Q: What does PET-OMat-S (machine-learned potential) give for a neutral Ge vacancy in CoSrGe<sub>2</sub> (R-3m) (32-atom simulation cell, with respect to the elemental phases)?
A: The ΔE<sub>f</sub> is 1.50 eV.

Q: What does SCAN+rVV10 give for a neutral Sb-on-Se antisite (site 1 of 4) in TlSbSe2 (P1) (32-atom cell, from the pure elements) (remark: doubtful: it includes the strain energy of another functional's geometry)?
A: The ΔE<sub>f</sub> is 1.46 eV.

Task: estimate the HSE06 hybrid DFT result for a neutral Co antisite on the Cr site in CoCr<sub>4</sub>InSe<sub>8</sub> (F-43m) (28-atom simulation cell, with respect to the elemental phases) (remark: doubtful: it includes the strain energy of another functional's geometry).
Answer: ΔE<sub>f</sub> 0.62 eV

Task: estimate the r2SCAN+SOC result for a neutral Zn antisite on the Te site (next to 2 Cd and 2 Mg) in ZnCdMg<sub>2</sub>Te<sub>4</sub> (Pmm2) (32-atom simulation cell, with respect to the elemental phases).
Answer: ΔE<sub>f</sub> 3.79 eV

Q: What does GGA-PBEsol give for a neutral Ga vacancy in GaTa<sub>5</sub>Si<sub>2</sub> (I4/mcm) (32-atom simulation cell, with respect to the elemental phases)?
A: The ΔE<sub>f</sub> is 4.35 eV.

Q: What does r2SCAN meta-GGA give for a neutral Co antisite on the As site in BiCoAsO<sub>5</sub> (P-1) (32-atom simulation cell, with respect to the elemental phases)?
A: The ΔE<sub>f</sub> is 2.36 eV.

Task: estimate the BLYP result for a neutral native Si interstitial in LaSrSi<sub>3</sub> (Cmcm) (30-atom simulation cell, with respect to the elemental phases) (remark: doubtful: it includes the strain energy of another functional's geometry).
Answer: ΔE<sub>f</sub> 3.07 eV

Q: What does r2SCAN meta-GGA give for a neutral Mo vacancy in V6MoAl (Pm-3) (32-atom cell, from the pure elements)?
A: The ΔE<sub>f</sub> is 3.04 eV.

Q: What does GGA-PBEsol give for a neutral B vacancy (next to 6 Ir) in Rh<sub>3</sub>Ir<sub>3</sub>Pu<sub>2</sub>B<sub>4</sub> (P6/mmm) (24-atom simulation cell, with respect to the elemental phases)?
A: The ΔE<sub>f</sub> is 0.22 eV.

Q: What does PET-OMat-S+D3(BJ) (machine-learned potential) give for a neutral Si-on-Pd antisite in ZrPdSi (Pnma) (24-atom cell, from the pure elements)?
A: The ΔE<sub>f</sub> is 1.20 eV.

Task: estimate the HSE06 hybrid DFT result for a neutral Si vacancy (site 2 of 2) in ordered Ge<sub>0.6</sub>Si<sub>0.4</sub> (I-4m2) (supercell of 30 atoms, under silicon-rich conditions) (remark: doubtful: it includes the strain energy of another functional's geometry).
Answer: ΔE<sub>f</sub> 3.41 eV

Q: What does PET-MAD-S 1.6 (machine-learned potential) give for a neutral Zn vacancy (site 2 of 3) in SnZn<sub>5</sub>Ca<sub>6</sub> (Immm) (24-atom simulation cell, with respect to the elemental phases)?
A: The ΔE<sub>f</sub> is 0.73 eV.

Q: What does GGA-PBEsol give for a neutral Sr vacancy (next to 3 Se and 3 Te) in Sr<sub>3</sub>SeTe<sub>2</sub> (P-3m1) (24-atom simulation cell, with respect to the elemental phases)?
A: The ΔE<sub>f</sub> is 6.04 eV.

Task: estimate the r2SCAN meta-GGA result for a neutral Ba vacancy (9-fold site) in AlAu<sub>2</sub>Ba<sub>6</sub> (Fmmm) (27-atom simulation cell, with respect to the elemental phases).
Answer: ΔE<sub>f</sub> 1.03 eV

Task: estimate the r2SCAN+D3(BJ) result for a neutral Se vacancy (site 1 of 2) in Hf3Se2Te4 (P3m1) (36-atom cell, from the pure elements).
Answer: ΔE<sub>f</sub> 4.61 eV

Q: What does PET-OMat-S (machine-learned potential) give for a neutral Au vacancy (next to 11 Au and 1 Ti) in Au<sub>8</sub>Ti (I4/mmm) (supercell of 27 atoms, under gold-rich conditions)?
A: The ΔE<sub>f</sub> is 0.53 eV.

Q: What does DFT-LDA give for a neutral Al vacancy (site 3 of 5) in GaAl5N4P2 (Cm) (24-atom cell, from the pure elements) (remark: doubtful: it includes the strain energy of another functional's geometry)?
A: The ΔE<sub>f</sub> is 4.62 eV.

Task: estimate the HSE06 hybrid DFT result for a neutral O vacancy (site 2 of 3) in Ga2O3 (R3m) (35-atom cell, Ga-rich) (remark: doubtful: it includes the strain energy of another functional's geometry).
Answer: ΔE<sub>f</sub> 0.65 eV

Task: estimate the PET-MAD-S 1.6 (machine-learned potential) result for a neutral Au vacancy (site 2 of 3) in Au8In (C2/m) (27-atom cell, In-rich).
Answer: ΔE<sub>f</sub> 0.38 eV

Q: What does r2SCAN meta-GGA give for a neutral Pt vacancy in Pt<sub>4</sub>YCa<sub>3</sub> (I4/mmm) (32-atom simulation cell, with respect to the elemental phases)?
A: The ΔE<sub>f</sub> is 1.61 eV.

Q: What does r2SCAN meta-GGA give for a neutral O vacancy in Mn2ZnO6 (P-31m) (27-atom cell, from the pure elements) (remark: doubtful)?
A: The ΔE<sub>f</sub> is 0.20 eV.

Q: What does GGA-PBEsol give for a neutral In-on-Ga antisite (site 1 of 3) in InGa5P6 (R3) (24-atom cell, from the pure elements)?
A: The ΔE<sub>f</sub> is 0.47 eV.

Q: What does rSCAN give for a neutral Sn-on-Pb antisite (site 1 of 4) in Pb5Sn3S8 (Pmm2) (32-atom cell, from the pure elements)?
A: The ΔE<sub>f</sub> is 0.56 eV.

Task: estimate the GGA-PBEsol result for a neutral Na vacancy (16-fold site) in Sn<sub>3</sub>AuNa<sub>2</sub> (P6<sub>3</sub>/mmc) (24-atom simulation cell, with respect to the elemental phases).
Answer: ΔE<sub>f</sub> 1.16 eV